Calculated properties

Q: What does DFT-r2SCAN give for ThScPt2 in Fm-3m?
A: The mass per unit volume is 13.03 g/cm³, the energy above the lowest-energy combination of other phases is 217 meV atom⁻¹, the cohesive energy per atom is 6.43 eV per atom and the DOS at the Fermi level is 0.86 per eV per atom.

Q: What does r2SCAN+D4 give for Bi2 La3 Pt1 Sb1 in R3m?
A: The mass per unit volume is 8.56 g/cm³, the energy above the lowest-energy combination of other phases is 46 meV atom⁻¹ and the DOS at the Fermi level is 0.03 per eV per atom.

Task: estimate the DFT-r2SCAN result for La5Fe2Ga in I4/mcm.
Answer: mass per unit volume 6.49 g/cm³, energy above the lowest-energy combination of other phases 125 meV atom⁻¹, cohesive energy per atom 4.04 eV per atom and DOS at the Fermi level 0.71 per eV per atom

Q: What does DFT-r2SCAN give for Au2 Mo1 O6 Pt1 in C2/c?
A: The mass per unit volume is 8.69 g/cm³, the energy above the lowest-energy combination of other phases is 154 meV atom⁻¹ and the cohesive energy per atom is 4.41 eV per atom.

Task: estimate the DFT-r2SCAN result for C1 Co1 Lu1 in P4/nmm.
Answer: mass per unit volume 9.88 g/cm³, energy above the lowest-energy combination of other phases 222 meV atom⁻¹, cohesive energy per atom 5.73 eV per atom and DOS at the Fermi level 0.40 per eV per atom

Task: estimate the r2SCAN+rVV10 result for AlTaWO7 in Cc.
Answer: mass per unit volume 7.67 g/cm³, energy above the lowest-energy combination of other phases 50 meV atom⁻¹ and cohesive energy per atom 6.88 eV per atom

Q: What does DFT-r2SCAN give for Bi1 Cl1 Y2 in P6_3/mmc?
A: The mass per unit volume is 6.61 g/cm³, the energy above the lowest-energy combination of other phases is 275 meV atom⁻¹, the cohesive energy per atom is 4.16 eV per atom and the DOS at the Fermi level is 0.36 per eV per atom.

Q: What does DFT-r2SCAN give for F1 La1 in P-3m1 (no spin)?
A: The mass per unit volume is 5.69 g/cm³, the cohesive energy per atom is 5.35 eV per atom and the DOS at the Fermi level is 0.563 per eV per atom.